alpha-LiSiNO (100), 7.9 Å film | DFT-r2SCAN | electron affinity: 2.11 eV
hexagonal Rb3Sb (0001), 22.3 Å film | r²SCAN+D4 | electron affinity: 1.55 eV [measured: Rb3Sb (cubic): electron affinity 1.2 eV (p-type photocathode)]
SnSSe in C2/m, two-dimensional structure, 2 layers | PBE+D3 | electron affinity: 5.29 eV
hexagonal Li3P (10-10), 10.9 Å film | DFT-HSE06 | electron affinity: 3.23 eV
OsSe2 in Pnnm, (010) surface, 6.0 Å film | DFT-PBEsol | electron affinity: 4.97 eV
ordered In0.5Ga0.5N (010) in Pmc2_1, 5.8 Å film | DFT-PBEsol | electron affinity: 4.31 eV
γ-AlH3 (010), 3.7 Å film | DFT-r2SCAN | electron affinity: 2.69 eV
GaAlO3 (11-20) in R-3, 7.4 Å film | PBE0@PBE | electron affinity: 4.10 eV
CaHfNP in R3m, (11-20) surface, 5.3 Å film | DFT (LDA) | electron affinity: 2.82 eV
ordered Hg0.5Zn0.5Te (11-20) in R3m, 4.4 Å film | DFT-HSE06 | electron affinity: 3.18 eV
B2 KI (110), 12.3 Å film | PBE0@PBE | electron affinity: 1.43 eV [measured: KI (Fm-3m): electron affinity 1.1 eV]
In2AlP3 in Imm2, (010) surface, 18.2 Å film | DFT-PBEsol | electron affinity: 4.12 eV
CuPt-ordered GaP0.5As0.5 (11-20) in R3m, 11.8 Å film | DFT-PBE | electron affinity: 4.02 eV
CdMgCl4, sheet | DFT-PBE | electron affinity: 3.79 eV
ZrSnS4 in Imma, (110) surface, 7.6 Å film | DFT-r2SCAN | electron affinity: 5.12 eV
CdZn2O3 in Imm2, (010) surface, 15.0 Å film | DFT-PBEsol | electron affinity: 5.55 eV
In2GaP3 (100) in I-4m2, 8.2 Å film | DFT-PBE | electron affinity: 3.96 eV
Ge3SSeTe in P3m1, (11-20) surface, 7.9 Å film | DFT-r2SCAN | electron affinity: 3.97 eV
MgAl2H8 in P-3m1, two-dimensional structure, 1 layer | HSEsol | electron affinity: 2.79 eV
Pb6S5Se in P-3m1, (10-10) surface, 11.1 Å film | DFT-PBE | electron affinity: 4.00 eV
Ga2AlAs3, (11-20) film, about 8 Å thick ({110} on the underlying cubic axes), with Sb for the outermost As | DFT (LDA) | electron affinity: 4.27 eV
WSSe in Cm, sheet, 2 layers | rev-vdW-DF2 (remark: doubtful) | electron affinity: 3.88 eV
PbFCl-type SrFBr (100), 10.4 Å film | DFT-PBE | electron affinity: 1.77 eV
SrAlSnH (11-20) in P3m1, 6.7 Å film | DFT-HSE06 | electron affinity: 3.69 eV